First-principles data

DD-PBE0 on HSE06 geometries gives O on As's site next to interstitial H in zinc-blende GaAs (F-43m) (charge +1, spin 1/2, about Cs symmetry, nucleus: As with 4 Ga at 2.43 to 2.45 Å, 2.43 Å from the atom with the most spin, mean of 2 alike) (remark: this charge is never the stable one) a ⁷⁵As NQCC of 12.7 MHz and a Voronoi spin population of the atom of 0.051 electrons.